First-principles data

GGA-PBEsol gives Ti5WC2 (Pm) a mean distance between the tungsten site and the 2 closest atoms of 2.071 Å.